With DFT-HSE06, we obtain for a vacancy of N next to a vacancy of Si in beta-Si3N4 (space group P63/m) (charge +1, spin 1, on the N site with 3 Si at a mean 1.73 Å, about C1 symmetry, nucleus: N with 3 Si at 1.70 to 1.74 Å, 4.83 Å from the atom with the most spin, mean of 2 alike) a p-orbital spin population in the atom's PAW sphere of 0.033 electrons.
With ωB97M-V//ωB97X-D3(BJ), we obtain for the gas-phase dissociation RuCpCl(CO)2⁺ → RuCl(CO)2 + Cp⁺ (remark: not checked against measurements) a reaction energy for dissociation at 0 K of 3.89 eV.
With rev-vdW-DF2//r²SCAN+rVV10, we obtain for the reaction O-H* + Mo(NMe2)4 → O-Mo(NMe2)3* + HNMe2 (Mo(NMe2)4 = tetrakis(dimethylamido)molybdenum) at a full inhibitor layer of bis(dimethylamino)dimethylsilane (bound by SiMe2(NMe2)2 + H* → SiC4H12N* + C2H7N; 1.8 per nm²), less one molecule per cell, on amorphous Al2O3 with 7.2 OH per nm² (1.11 nm² cell) (remark: not checked against measurements; one patch of a glass that a learned potential made; the slab has a lower form) an energy of the adsorbed products relative to the separated reactants of -1.07 eV.
With DFT-r2SCAN, we obtain for an unsupported Ø 0.46 nm nanowire with [110] axial orientation, made of PtAl (space group P213, no. 198) (8 atoms per repeat, as Al4Pt4) a broken-bond fraction of the ideal bulk-truncated structure (bulk bonds ≤ 3.12 Å) of 58 % and a proportion of under-coordinated atoms in the unrelaxed, as-cut geometry of 100 %.
With HSE06 ΔSCF on r²SCAN geometries, we obtain for C on Si's site next to interstitial H in 4H-SiC (space group P63mc) (4H polytype, charge +1, on the Si site with 4 C at 1.88 to 1.89 Å, atom: C with 3 C at 1.53 to 1.54 Å, part of the defect) (remark: such values missed their lab check) a C 1s BE shift referenced to the mean over C sites in the pristine host of 4.18 eV.
With DFT-r2SCAN, we obtain for NaPd3H2 (space group Cmmm, no. 65) (r2SCAN structure, axes c < a < b) a Sharvin conductance per unit area through the (001) plane of 0.625 ×10¹⁵ S/m², a Sharvin conductance per unit area through the (100) plane of 0.371 ×10¹⁵ S/m², a Sharvin conductance per unit area through the (010) plane of 0.446 ×10¹⁵ S/m², a Sharvin conductance per unit area through the (110) plane of 0.375 ×10¹⁵ S/m², a Sharvin conductance per unit area through the (101) plane of 0.586 ×10¹⁵ S/m² and a Sharvin conductance per unit area through the (011) plane of 0.604 ×10¹⁵ S/m².
Calculations on the reaction AsH3 → AsH2* + H* (with the H going to the surface's O) on non-crystalline HfO2 with 6.7 surface OH groups per square nanometer (1.19 nm² cell) with HSE06-D3(BJ)//r²SCAN+rVV10 (remark: r2SCAN+rVV10 missed its lab check on barriers; one patch of a glass that a learned potential made; other bonds change too) yield an activation barrier relative to the adsorbed state of 0.80 eV and a ΔE_TS (vs. separated reactants) of 0.11 eV.
With ωB97X-D3(BJ), we obtain for gaseous Mg(OAc)2⁺ (doublet, rearranged, cation of: bis(acetato)magnesium) a ZPE of 2.768 eV.
Calculations on the aqueous cleavage of the Ta-N bond of TaO(OH)2-NHTaO(OH)2 (a cluster model of the oxidised surface of a nitride of Ta) by HO2⁻ (keeping its O-O bond) (3 further explicit waters, etchant at 1 mol/L, a path on which the metal first binds the new group) with ωB97M-V/SMD//B3LYP-D4 (remark: this method missed its lab check; the change with temperature is unreliable; a lower path may exist; the metal has fewer neighbors than in many solids, so may react far more easily than its film; the metal may hold too few waters; ωB97M-V's barriers on metals are below measured ones; forms with a further bridge, which can be much lower, were left out) yield a maximum Gibbs energy rise from the reactants or any on- or off-path minimum to a later transition state at 80 °C of 55.1 kJ mol⁻¹ and a decadic logarithm of the Eyring–Polanyi rate per bond in s⁻¹ at 80 °C with etchant at 1 mol dm⁻³ of 4.7.
Calculations on the reaction MoH2Cp2* → MoHCp2* + H* on Si-terminated tetragonal MoSi2(112) precovered with 15.7 Si per nm² (1.65 nm² cell) with rev-vdW-DF2 (remark: the barrier may be far too high, as the path may not begin at the reactant's lowest pose; the search may have missed a lower arrangement of the layer; the layer is metastable) yield a d_TS(Mo-H), breaking bond of 2.02 Å, a rigid-slab imaginary frequency at the first-order saddle point, given as a positive number of 187 cm^-1, a net Bader charge of the adsorbate at the transition state of -0.19 e and a zero-point energy correction to the forward activation energy of -0.10 eV.
With ωB97M-V//r²SCAN+rVV10, we obtain for the etch reaction CaF2(s) + 2 HCl(g) → CaCl2(g) + 2 HF(g) of CaF2(s) (space group Fm-3m) (remark: only r2SCAN+rVV10 has a lab check's verdict) an energy change of the overall reaction per etched atom of 4.06 eV.
Calculations on *CH2CH → *C2H2 + *H on the Al/Ni-terminated NiAl(110) facet with harmonic transition-state theory on rev-vdW-DF2 (remark: this method missed its lab check on barriers) yield a log₁₀ of the forward rate constant k_f (s⁻¹) at 200 °C of 8.1, a log₁₀ of the forward rate constant k_f (s⁻¹) at 300 °C of 9.0, a log₁₀ of the forward rate constant k_f (s⁻¹) at 400 °C of 9.6 and a log10 of the reverse rate constant in s⁻¹ at 300 °C, per site at unit coverages of 5.4.